amorphous Ga-Zn-O with Ga:Zn = 1:1, Ga atom (bonded to 5 O; to 4 O without the defect; 3.31 Å from the defect) at an O vacancy (charge +2; the missing O was bonded to 2 Ga and 2 Zn; nearest metals Ga at 1.9 Å, Zn at 2.2 Å, Zn at 2.3 Å, Ga at 3.3 Å and Zn at 3.6 Å) | LAK on r²SCAN geometries (remark: such values missed their lab check; a learned potential made the glass; includes a lasting rearrangement of the glass) | ⁷¹Ga NMR quadrupolar coupling parameter C_Q -14.4 MHz
amorphous In-Ga-O with In:Ga = 2:1, Ga atom (bonded to 4 O; 3.00 Å from the defect) at an O vacancy holding one H (charge +1; as H on metal; the missing O was bonded to 2 In and 1 Ga; nearest metals Ga at 1.9 Å, In at 2.1 Å, In at 2.4 Å, Ga at 3.0 Å and In at 3.1 Å) | DFT (r2SCAN) (remark: such values missed their lab check; a learned potential made the glass) | ⁷¹Ga NMR quadrupolar coupling parameter C_Q -18.0 MHz | EFG asymmetry parameter η 0.58
amorphous In-Ga-O with In:Ga = 1:5, Ga atom (bonded to 5 O; 3.86 Å from the defect) at an O vacancy holding two H (charge 0; as two H on metals; the missing O was bonded to 3 Ga; nearest metals Ga at 1.9 Å, Ga at 1.9 Å, Ga at 2.1 Å, Ga at 3.1 Å and Ga at 3.6 Å) | LAK on r²SCAN geometries (remark: such values missed their lab check; a learned potential made the glass) | ⁷¹Ga NMR quadrupolar coupling parameter C_Q -16.6 MHz
amorphous oxide with a metal composition of In:Ga:Zn = 2:1:3, Ga atom (bonded to 4 O; 3.79 Å from the defect) at interstitial H (charge -1; as H on metal; nearest metals In at 1.9 Å, In at 2.0 Å, In at 3.0 Å, Zn at 3.5 Å and Zn at 3.6 Å) | HSE06 on r²SCAN geometries (remark: such values missed their lab check; a learned potential made the glass; usually not the lowest form at this charge; includes a lasting rearrangement of the glass) | ⁷¹Ga NMR quadrupolar coupling parameter C_Q 11.7 MHz
amorphous Ga-Zn oxide (Ga:Zn = 2:1), Ga atom (bonded to 4 O; 2.54 Å from the defect) at interstitial H (charge -1; as a hydroxyl; nearest metals Ga at 2.5 Å, Ga at 2.7 Å, Ga at 3.1 Å, Ga at 3.3 Å and Ga at 3.3 Å) | DFT (r2SCAN) (remark: such values missed their lab check; a learned potential made the glass; metals trap two of the electrons; includes a lasting rearrangement of the glass) | ⁷¹Ga NMR quadrupolar coupling parameter C_Q 29.9 MHz | EFG asymmetry parameter η 0.49
amorphous oxide with a metal composition of In:Ga:Zn = 1:4:1, Ga atom (bonded to 4 O at 1.83 to 1.87 Å) (the 3rd highest in coupling of 3 such), pristine structure from quench run 6 | r²SCAN with semicore states (remark: such values missed their lab check; a learned potential made the glass) | ⁷¹Ga NMR quadrupolar coupling parameter C_Q -20.1 MHz
amorphous oxide with a metal composition of In:Ga:Zn = 1:1:2, Ga atom (bonded to 4 O at 1.84 to 1.95 Å), pristine structure from quench run 8 | LAK on r²SCAN geometries (remark: such values missed their lab check; a learned potential made the glass) | ⁷¹Ga NMR quadrupolar coupling parameter C_Q -20.8 MHz
amorphous In-Ga oxide (In:Ga = 1:2), Ga atom (bonded to 4 O at 1.83 to 1.88 Å) (the lower in coupling of 2 such), defect-free, quenched sample 5 | r²SCAN with semicore states (remark: such values missed their lab check; a learned potential made the glass) | ⁷¹Ga NMR quadrupolar coupling parameter C_Q -17.6 MHz
amorphous Ga-Zn-O with Ga:Zn = 5:1, Ga atom (neighbours O at 1.80, 1.82 and 1.83 Å; H at 1.58 Å; nearest metal Ga at 3.06 Å; 1.58 Å from the defect) at an O vacancy with one H 4.0 Å away (charge +1; as H on metal; the missing O was bonded to 3 Ga; the metals nearest to the vacant site are Ga at 1.7 Å, Ga at 2.1 Å, Ga at 2.4 Å, Ga at 3.0 Å and Ga at 3.4 Å) | DFT (r2SCAN) (remark: such values missed their lab check; a learned potential made the glass; includes a lasting rearrangement of the glass) | ⁷¹Ga NMR quadrupolar coupling parameter C_Q 11.8 MHz | EFG asymmetry parameter η 0.50
am-Ga2O3, Ga atom (bonded to 4 O; 3.89 Å from the defect) at interstitial H (charge -1; as a hydroxyl; nearest metals Ga at 2.4 Å, Ga at 2.6 Å, Ga at 2.8 Å, Ga at 2.8 Å and Ga at 2.9 Å) | DFT (r2SCAN) (remark: such values missed their lab check; a learned potential made the glass; metals trap two of the electrons) | ⁷¹Ga NMR quadrupolar coupling parameter C_Q -20.6 MHz | EFG asymmetry parameter η 0.41
amorphous In-Ga-O with In:Ga = 1:1, Ga atom (bonded to 5 O; 3.82 Å from the defect) at an O vacancy holding one H (charge -1; as H on metal; the missing O was bonded to 1 In and 2 Ga; nearest metals Ga at 1.6 Å, Ga at 1.6 Å, In at 2.3 Å, In at 3.4 Å and Ga at 3.6 Å) | HSE06 on r²SCAN geometries (remark: such values missed their lab check; a learned potential made the glass; metals trap two of the electrons, and in HSE06 such forms are almost never as stable as charge +1) | ⁷¹Ga NMR quadrupolar coupling parameter C_Q 14.4 MHz
amorphous oxide with a metal composition of In:Ga:Zn = 3:2:1, Ga atom (bonded to 4 O; 3.76 Å from the defect) at interstitial H (charge -1; as a hydroxyl; nearest metals Ga at 2.5 Å, In at 2.6 Å, Zn at 2.6 Å, Zn at 3.0 Å and In at 3.1 Å) | LAK on r²SCAN geometries (remark: such values missed their lab check; a learned potential made the glass; it may ionize in a larger cell; metals trap two of the electrons, and in HSE06 such forms are almost never as stable as charge +1; includes a lasting rearrangement of the glass) | ⁷¹Ga NMR quadrupolar coupling parameter C_Q 16.4 MHz
a-InGaZnO4 cooled at a rate of 3 × 10¹² K/s, Ga atom (bonded to 4 O; 3.39 Å from the defect) at an O vacancy with one H 3.7 Å away (charge -1; as H on metal; the missing O was bonded to 1 In, 1 Ga and 2 Zn; the metals nearest to the vacant site are Ga at 1.2 Å, Ga at 1.7 Å, Ga at 2.8 Å, Zn at 3.0 Å and In at 3.3 Å) | LAK on r²SCAN geometries (remark: such values missed their lab check; a learned potential made the glass; it may ionize in a larger cell; metals trap two of the electrons, and in HSE06 such forms are almost never as stable as charge +1) | ⁷¹Ga NMR quadrupolar coupling parameter C_Q -10.8 MHz
amorphous oxide with a metal composition of In:Ga:Zn = 1:3:2, Ga atom (bonded to 5 O; 3.35 Å from the defect) at an O vacancy holding two H (charge +2; as one H on metal and a hydroxyl; the missing O was bonded to 1 Ga and 3 Zn; nearest metals Zn at 1.8 Å, Zn at 1.9 Å, Ga at 2.2 Å, Zn at 2.9 Å and Ga at 3.3 Å) | DFT (r2SCAN) (remark: such values missed their lab check; a learned potential made the glass; the sign means little, as η is near 1) | ⁷¹Ga NMR quadrupolar coupling parameter C_Q 7.7 MHz | EFG asymmetry parameter η 0.94
amorphous oxide with a metal composition of In:Ga:Zn = 1:3:6, Ga atom (bonded to 4 O at 1.80 to 1.88 Å), pristine structure from quench run 7 | LAK on r²SCAN geometries (remark: such values missed their lab check; a learned potential made the glass) | ⁷¹Ga NMR quadrupolar coupling parameter C_Q -14.5 MHz
amorphous Ga-Zn-O with Ga:Zn = 1:2, Ga atom (bonded to 4 O at 1.84 to 1.95 Å), pristine structure from quench run 5 | LAK on r²SCAN geometries (remark: such values missed their lab check; a learned potential made the glass) | ⁷¹Ga NMR quadrupolar coupling parameter C_Q 22.0 MHz